Computed values

When CsKH₂Cl₄ (I422) is calculated with DFT-PBEsol, the calculated bandgap energy is 5.31 eV.